Ga vacancy near the interface of SiO2 on the polar faces of GaN, 3.3 Å deep in GaN from interface 1, the Ga-polar (0001) face of GaN in contact with SiO2, 4-fold N coordinated by HSE06 (remark: one site in one model; the defect moves or rebonds away from this site) => total spin magnetic moment (q = +2) 1 μB, nearest N–N spacing across the vacancy for q = +2 1.44 Å, largest atomic Hirshfeld spin population, on N, charge state +2 0.61 μB